Simulation summary

Al2 Ca1 Pd2 (I4/mmm) / r2SCAN meta-GGA / plasma energy 5.73 eV / vF,rms 7.10 ×10⁵ m/s / figure of merit ρ0λ 11.2 ×10⁻¹⁶ Ω m² / ħω_p,min 4.20 eV / largest intraband plasma frequency 6.35 eV / ρλ along the most favorable axis 9.06 ×10⁻¹⁶ Ω m²
Ca5In4Ga (P4/mmm) / r2SCAN meta-GGA / plasma energy 5.93 eV / vF,rms 9.34 ×10⁵ m/s / figure of merit ρ0λ 13.4 ×10⁻¹⁶ Ω m² / ħω_p,min 5.76 eV / largest intraband plasma frequency 6.01 eV / ρλ along the most favorable axis 12.9 ×10⁻¹⁶ Ω m²
Yb3Ag2Al7 (R-3m) / r2SCAN meta-GGA / plasma energy 3.60 eV / vF,rms 3.99 ×10⁵ m/s / figure of merit ρ0λ 16.2 ×10⁻¹⁶ Ω m² / ħω_p,min 2.61 eV / largest intraband plasma frequency 4.00 eV / ρλ along the most favorable axis 13.2 ×10⁻¹⁶ Ω m²
NbCo2B4 (Immm) / r2SCAN meta-GGA / plasma energy 4.29 eV / vF,rms 5.03 ×10⁵ m/s / figure of merit ρ0λ 13.9 ×10⁻¹⁶ Ω m² / ħω_p,min 3.57 eV / largest intraband plasma frequency 4.79 eV / ρλ along the most favorable axis 11.0 ×10⁻¹⁶ Ω m²